Simulation summary

* α-AlF$_{3}$(01$\bar{1}$2) at the hexacoordinated surface site, reaction AlH* + 2 F* → Al vacancy + AlHF2(g) at a top Al atom (originally bonded to 6 F), 1.92 nm² cell: HSE06-D3(BJ)//r2SCAN+rVV10 (remark: not checked against measurements) etch product desorption energy 4.98 eV
* wurtzite ZnO(10$\bar{1}$0) fluorinated to 11.9 F/nm², surface F atom (bonded to 3 Zn; 1.8 Å below the adsorbate-free surface's top heavy atom) beside reacted ClF3 (split into ClF2 (on O and Zn) and F (on Zn)), coverage 0.75 per nm²: r2SCAN ΔSCF on r2SCAN+rVV10 geometries (remark: its lab check passed, but had no case like this; the surface is metastable, as it has a lower form; other products may be lower) E$_{B}$(F 1s) (adsorbate-free surface E$_{vac}$ = 0, calibrated to one experimental line) 691.72 eV
* the product complex of the gas-phase protolysis Co(Me-amd)2 + HI → Co(Me-amd)I + HMe-amd, quartet; HMe-amd: N,N'-dimethylacetamidine, Me-amd: N,N'-dimethylacetamidinate: ωB97X-D3(BJ) distance between the Co and N atoms whose bond is broken in the reaction 2.03 Å, bond order (Mayer) of the Co–N bond broken on going from reactants to products 0.53, distance between the H and I atoms whose bond is broken in the reaction 2.52 Å, bond order (Mayer) of the H–I bond broken on going from reactants to products 0.16, r(Co–I) for the bond made in the reaction 2.57 Å, MBO of the Co–I bond that forms in the reaction 0.76
* amorphous SiO2 with 4.1 OH per nm², band of the O-H stretch of OH bonded to Si (one mode per cell) at the reacting site before the step (O)2Hf(NEtMe)2* + H2O → (O)2Hf(NEtMe)(OH)* + HNEtMe (earlier: Hf(NEtMe)4 binds at O-H and loses NEtMe as HNEtMe, then the grafted group loses NEtMe as HNEtMe to another O-H), 1.5 nm² cell: r2SCAN+rVV10 (remark: one small patch, and a learned potential made the glass) average length of the stretching bonds 0.961 Å, Cartesian force constant of the bonded pair projected onto the bond axis 50.1 eV/Å²
* interstitial H near the interface of Si3N4 on the polar faces of Al0.25Ga0.75N, 0.1 Å into the amorphous Si3N4 from interface 2, the N face, (000-1), of Al0.25Ga0.75N against Si3N4, bonded to 1 N at charge +1, bonded to 1 Si at charge -1: HISS (remark: one site in one model; the H stays a proton, with its electrons on the stack's own atoms; the same calculation in HSE06 missed its lab check) defect effective U parameter centered on charge state 0 -1.08 eV
* Pca2₁ HfO$_{2}$ with 6.25% In on cation sites, compensated by vacancies on 1.56% of O sites, (111) film at -2% biaxial strain, one quasi-random Hf30In2O63 cell, lowest unconstrained path found for polarization reversal in 32 formula units: r2SCAN+rVV10 saddle-point volume per cation site 33.05 Å^3, calculated energy band gap (at the transition state) 4.20 eV
* reaction Ru(C2H5)Cp(CO)2* + O* → Ru(cyclo[CCHCHCHCH])(C2H5)(CO)2* + OH* on Ru(0001) precovered with 7.5 O per nm², 1.59 nm² cell: harmonic transition-state theory on optB88-vdW//rev-vdW-DF2 (remark: the same calculation in rev-vdW-DF2 missed its lab check on clean surfaces' barriers; an adsorbed state may be short-lived; may be too fast, as any rise to the separated fragments isn't counted) base-10 logarithm of the per-site forward rate constant in s⁻¹ at 200 °C and unit coverages 4.2, base-10 logarithm of the per-site forward rate constant in s⁻¹ at 300 °C and unit coverages 5.6, base-10 logarithm of the per-site forward rate constant in s⁻¹ at 400 °C and unit coverages 6.7
* 2 H at a regular As–As bond near the interface of Al$_{2}$O$_{3}$ on In$_{0.5}$Ga$_{0.5}$As(001) with an As-terminated surface, 1.2 Å into the In0.5Ga0.5As from interface 2, the lower As-terminated (001) face of In0.5Ga0.5As against Al2O3: HSE06 (remark: one site in one model; one charge is only metastable; this method missed its lab check) E$_{t}$ − E$_{v}$ (+1/0), In$_{0.5}$Ga$_{0.5}$As -0.52 eV
* amorphous InGaZnO4 of low density (5.24 g/cm³), O atom (bonded to 1 In, 1 Ga and 1 Zn; 3.98 Å from the defect) at interstitial H (charge +1; as a hydroxyl; nearest metals Zn at 2.4 Å, Zn at 2.4 Å, Zn at 2.7 Å, In at 2.8 Å and Ga at 2.9 Å): r²SCAN (remark: not checked against measurements; a learned potential made the glass; includes a lasting rearrangement of the glass; without the cell's charged background, about 0.2 eV higher per unit of positive charge; with the core hole its sign may differ) initial-state chemical shift of the O 1s binding energy from its mean in the defect-free film 0.00 eV, defect-induced initial-state shift in the O 1s binding energy of the same atom 0.05 eV
* sinoite (Si$_{2}$N$_{2}$O), complex of nitrogen on the oxygen site and aluminum on the silicon site, charge 0, spin 1, about C1 symmetry, nucleus: Al with 4 N at 1.78 to 1.88 Å, part of the defect, 1.88 Å from the atom with the most spin: r2SCAN on HSE06 geometries ²⁷Al C$_{Q}$ 10.3 MHz, atomic spin population (Voronoi partitioning) -0.010 electrons
* zircon (ZrSiO$_{4}$), complex of phosphorus on the silicon site and nitrogen on the oxygen site, charge +1, spin 1/2, about Cs symmetry, nucleus: Si with 4 O at 1.62 to 1.63 Å, 3.55 Å from the atom with the most spin, mean of 2 alike: HSE06 (remark: the isotropic part lacks core polarization) ²⁹Si isotropic hf coupling (A$_{xx}$ + A$_{yy}$ + A$_{zz}$)/3 0.84 MHz, ²⁹Si anisotropic hyperfine parameter b (with A∥ = a + 2b) -0.34 MHz
* surface reaction CH$_{3}$CH$_{2}$I* → C$_{2}$H$_{5}$* + I* over Mo(110) in the presence of 2.3 adsorbed acac groups per nm², 1.75 nm² cell, acac: acetylacetonate: harmonic transition-state theory on r2SCAN+rVV10//rev-vdW-DF2 (remark: the same calculation in rev-vdW-DF2 missed its lab check on clean surfaces' barriers; the layer rearranges into a higher form than its reference, and a lower one may exist; the layer has a lower arrangement that the search missed) log10 k$_{b}$ (s⁻¹ per site, unit coverages) at 300 °C -13.0
* amorphous multicomponent oxide with In, Ga and Zn cations in a mole ratio of 1:4:1, O vacancy (charge +2): r²SCAN (remark: not checked against measurements; a learned potential made the glass; without the cell's charged background, about 0.2 eV higher per unit of positive charge; with the core hole its sign may differ; most sites include a lasting rearrangement of the glass) initial-state O 1s binding energy shift (averaged over O atoms within 4 Å of the defect, relative to the same atoms in the defect-free structure, mean of 34 sites) 0.18 eV, minimum over 34 defect sites of the mean initial-state O 1s core-level binding-energy shift of O atoms within 4 Å of the defect, relative to the same atoms without the defect -0.12 eV, initial-state O 1s BE shift (avg. over O within 4 Å of the defect vs. same atoms without it, max. of 34 sites) 0.41 eV
* gaseous Se(NEtMe)2⁻, doublet, in loosely held pieces, anion of: bis(ethylmethylamido)selenium: ωB97X-D3(BJ) Hirshfeld charge of the selenium atom -0.47 e, Hirshfeld spin population on the Se atom 0.02
* wurtzite AlN, complex of sulfur on the nitrogen site and carbon on the nitrogen site, charge +1, spin 1/2, about Cs symmetry, nucleus: S with 4 Al at 2.21 to 2.30 Å, part of the defect, 2.96 Å from the atom with the most spin: DD-PBE0 on HSE06 geometries e²Qq/h of ³³S -4.04 MHz, atomic spin population (Voronoi partitioning) 0.074 electrons
* step in which adsorbed cyclo[C(CH$_{3}$)CH$_{2}$CH$_{2}$CH$_{2}$CH] gives up H to the Si-terminated ZrSi$_{2}$(021) surface (axes c < a < b), leaving cyclo[C(CH$_{3}$)CH$_{2}$CH$_{2}$CHCH]*: rev-vdW-DF2 (remark: this method missed its lab check) E$_{a}$ from the adsorbed reactant 0.93 eV, apparent activation energy relative to the gas-phase reactant -0.14 eV